Compound & Case & Functional & Remark & Minimum adsorbate–surface Rh–Al distance [Å] & Nearest-neighbour distance from adsorbate Rh to surface Rh [Å] & Minimum adsorbate–surface C–Rh distance [Å] & Minimum adsorbate–surface C–Al distance [Å] & Longest intra-adsorbate Rh-C bond length [Å] & r_max(C–C), adsorbate-internal bonds [Å] \\
\hline
Rh(cyclo[CCHCHCHCH]) adsorbed on Al/Rh-terminated RhAl(110) precovered with 2.0 Al(CH3) per nm² & lateral cell area: 1.01 nm² & rev-vdW-DF2 & an adsorbed state may be short-lived & 2.44 & 2.85 & 2.17 & 2.53 & 2.36 & 1.47 \\